First-principles data

formula; symmetry; system; functional; smallest nearest-neighbour separation between rhodium atoms [Å]; minimum Rh–Ru nearest-neighbor distance [Å]; smallest nearest-neighbour separation between ruthenium atoms [Å]
Ru; P63/mmc; randomly placed Rh atoms on Ru sites, 25.0 per 100 lattice sites; PBEsol; 2.62; 2.60; 2.58